First-principles data

HSE predicts that the ($\mathrm{Ti_{Si}}$–$\mathrm{N_{C}}$) defect complex in 4H-SiC (4H polytype, charge 0, spin 1/2, on the hexagonal site of C and the quasi-cubic site of Si, about Cs symmetry, nucleus: Si with 1 N at 1.83 Å and 3 C at 1.86 to 1.89 Å, 3.0 Å from the atom with the most spin) (remark: the isotropic part lacks core polarization) has an isotropic ²⁹Si hyperfine coupling a of -23.4 MHz and an axial ²⁹Si hyperfine coupling b (A∥ = a + 2b) of -0.51 MHz.
HSE gives $\mathrm{Bi_{Si}}$ in α-quartz SiO$_{2}$ (P3$_{2}$21, No. 154) (charge 0, spin 1/2, about C1 symmetry, nucleus: Si with 4 O at 1.60 to 1.62 Å, 4.27 Å from the atom with the most spin) (remark: the isotropic part lacks core polarization) an isotropic ²⁹Si hyperfine coupling a of -12.2 MHz and an axial ²⁹Si hyperfine coupling b (A∥ = a + 2b) of -1.37 MHz.
r2SCAN on HSE06 geometries predicts that the ($\mathrm{v_{N}}$–$\mathrm{Hf_{Si}}$) defect complex in β-Si$_{3}$N$_{4}$ (charge -2, spin 1/2, on the N site with 3 Si at a mean 1.74 Å, about Cs symmetry, nucleus: Si with 3 N at 1.80 to 1.82 Å, 2.62 Å from the atom with the most spin, mean of 2 alike) (remark: the isotropic part lacks core polarization) has an isotropic ²⁹Si hyperfine coupling a of 55.6 MHz and an axial ²⁹Si hyperfine coupling b (A∥ = a + 2b) of -5.09 MHz.
r2SCAN on HSE06 geometries predicts that the ($\mathrm{Se_{Si}}$–$\mathrm{In_{Si}}$) defect complex in Si (charge 0, spin 1/2, about C3v symmetry, nucleus: Si with 4 Si at 2.36 Å, 4.49 Å from the atom with the most spin, mean of 3 alike) (remark: probably depends on the cell's size; the isotropic part lacks core polarization) has an isotropic ²⁹Si hyperfine coupling a of -9.52 MHz and an axial ²⁹Si hyperfine coupling b (A∥ = a + 2b) of 0.07 MHz.